Calculations on NbW3S2Se6 [P-6m2] with rev-vdW-DF2 yield a density of states within about 0.4 eV of the Fermi level of 0.210 states/eV per atom.